a-SiO2 (4.1 OH/nm²), reaction [C5H13O2Si]* + Mo(PhEt)2 → [C5H13O2Si]Mo(PhEt)* + PhEt (Mo(PhEt)2 = bis(ethylbenzene)molybdenum) at a full inhibitor layer of trimethoxy(propyl)silane (bound by Si(nPr)(OMe)3 + H* → SiC5H13O2* + CH4O; 2.8 per nm²), less one molecule per cell,, 1.45 nm² slab cell, gas phase at 10 Pa by transition-state theory on rev-vdW-DF2//r2SCAN+rVV10 (remark: not checked against measurements; from a constrained structure, not a true saddle; one patch of a glass that a learned potential made; the constraint may raise the top; the slab has a lower form; with estimated vibrations) -> log10 of the first-order rate constant for reaction of the adsorbed species, in s⁻¹, at 250 °C -15.1